DFT results

When 1T-PtTe2 is calculated with r²SCAN+SOC, the density of states within about 0.4 eV of the Fermi level is 0.382 states/eV per atom.

We ran r²SCAN on Cl substituting for O (site 2 of 2) in NaZnSO4F (C2/c) (1 in 16) and found that its substitution energy is 3.2 eV.

We ran PBEsol on Zr8Si (#139) and found that its lowest optical phonon at the zone centre (negative if imaginary) is 78.26 cm⁻¹.

We ran PET-OMAD-S (machine-learned potential) on a neutral Ga vacancy (site 3 of 3) in Y2Ir3CoGa4 (P-4m2) (30-atom cell, from the pure elements) and found that its formation energy is 1.5 eV.